r2SCAN+rVV10 shifted to the HSE06 gap predicts that C5H2Cl3N [P2_1/c] has a zero-frequency electronic refractive index of 1.84, an ε∞ of 3.39, an optical constant n at 589 nm of 1.89, a double refraction at long wavelengths of 0.514, a birefringence at 589 nm of 0.575 and a νd of 23.
r2SCAN+rVV10 shifted to the HSE06 gap predicts that C5H12ClGaO [P2_1/c] has a zero-frequency electronic refractive index of 1.56, an ε∞ of 2.44, an optical constant n at 589 nm of 1.58, a double refraction at long wavelengths of 0.023, a birefringence at 589 nm of 0.026 and a νd of 56.
r2SCAN shifted to the HSE06 gap predicts that Cl1 H2 O2 Sm1 [Pnma] has a zero-frequency electronic refractive index of 1.81, an ε∞ of 3.26, an optical constant n at 589 nm of 1.83, a double refraction at long wavelengths of 0.035, a birefringence at 589 nm of 0.038 and a νd of 52.
r2SCAN shifted to the HSE06 gap predicts that Mg1 O3 Pt1 [R3c] has a zero-frequency electronic refractive index of 2.61, an ε∞ of 6.80, an optical constant n at 589 nm of 2.82, a double refraction at long wavelengths of 0.073, a birefringence at 589 nm of 0.098 and a νd of 8.7.
r2SCAN+U shifted to the HSE06 gap predicts that VO2 (vanadium dioxide) [Pca2_1] has a zero-frequency electronic refractive index of 2.85, an ε∞ of 8.14, an optical constant n at 589 nm of 3.48, a double refraction at long wavelengths of 0.412, a birefringence at 589 nm of 0.709 and a photon energy at which the direct absorption coefficient reaches 1 μm⁻¹ of 2.18 eV. Experimentally, VO2 (P21/c) has a refractive index of 2.76 (at 3400 nm) and an electronic permittivity of 9.7.
r2SCAN shifted to the HSE06 gap gives Ag2NiGeS4 [P1] a zero-frequency electronic refractive index of 2.69, an ε∞ of 7.24, an optical constant n at 589 nm of 3.29, a double refraction at long wavelengths of 0.153, a birefringence at 589 nm of 0.328 and a photon energy at which the direct absorption coefficient reaches 1 μm⁻¹ of 1.90 eV.
r2SCAN+rVV10 shifted to the HSE06 gap gives C10H8AgCuN5O8 [P-1] a zero-frequency electronic refractive index of 1.79, an ε∞ of 3.20, an optical constant n at 589 nm of 1.83, a double refraction at long wavelengths of 0.285, a birefringence at 589 nm of 0.316 and a νd of 22.
r2SCAN+U+rVV10 shifted to the HSE06 gap gives Cl6 Cs2 Fe1 Pb1 [Immm] a zero-frequency electronic refractive index of 1.87, an ε∞ of 3.49, an optical constant n at 589 nm of 1.92, a νd of 23, a photon energy at which the direct absorption coefficient reaches 1 μm⁻¹ of 3.90 eV and a computed absorption edge offset above Eg of 0.32 eV.
r2SCAN+rVV10 shifted to the HSE06 gap gives LaPSe [Pnma] a zero-frequency electronic refractive index of 3.04, an ε∞ of 9.26, an optical constant n at 589 nm of 3.49, a double refraction at long wavelengths of 0.158, a birefringence at 589 nm of 0.262 and a photon energy at which the direct absorption coefficient reaches 1 μm⁻¹ of 1.71 eV.
r2SCAN shifted to the HSE06 gap gives Ca2NiN2 [I4/mmm] a zero-frequency electronic refractive index of 2.45, an ε∞ of 5.99, an optical constant n at 589 nm of 2.66, a double refraction at long wavelengths of 0.550, a birefringence at 589 nm of 0.716 and a photon energy at which the direct absorption coefficient reaches 1 μm⁻¹ of 2.99 eV.
r2SCAN+rVV10 shifted to the HSE06 gap gives C14H16N8O4Pt [P-1] a zero-frequency electronic refractive index of 1.84, an ε∞ of 3.40, an optical constant n at 589 nm of 1.91, a double refraction at long wavelengths of 0.250, a birefringence at 589 nm of 0.300 and a νd of 18.
r2SCAN shifted to the HSE06 gap gives Li3 Nd3 O12 W2 [Ia-3d] (remark: 4f levels left out) a zero-frequency electronic refractive index of 2.07, an ε∞ of 4.28, an optical constant n at 589 nm of 2.12, a νd of 28, a photon energy at which the direct absorption coefficient reaches 1 μm⁻¹ of 5.11 eV and a computed absorption edge offset above Eg of 0.32 eV.
r2SCAN+rVV10 shifted to the HSE06 gap gives TlGdSiS4 [P21] a zero-frequency electronic refractive index of 2.39, an ε∞ of 5.71, an optical constant n at 589 nm of 2.50, a double refraction at long wavelengths of 0.039, a birefringence at 589 nm of 0.042 and a νd of 16.
r2SCAN+rVV10 shifted to the HSE06 gap predicts that Al1 I6 Sb1 [C2/m] has a zero-frequency electronic refractive index of 2.26, an ε∞ of 5.12, an optical constant n at 589 nm of 2.45, a double refraction at long wavelengths of 0.106, a birefringence at 589 nm of 0.173 and a photon energy at which the direct absorption coefficient reaches 1 μm⁻¹ of 2.74 eV.
r2SCAN shifted to the HSE06 gap gives Be1 Se2 Zn1 [Pna2_1] a zero-frequency electronic refractive index of 2.41, an ε∞ of 5.81, an optical constant n at 589 nm of 2.52, a double refraction at long wavelengths of 0.033, a birefringence at 589 nm of 0.039 and a νd of 19.
r2SCAN shifted to the HSE06 gap gives Cd1 Cs2 F4 [I4/mmm] a zero-frequency electronic refractive index of 1.53, an ε∞ of 2.35, an optical constant n at 589 nm of 1.54, a double refraction at long wavelengths of 0.004, a birefringence at 589 nm of 0.005 and a νd of 75.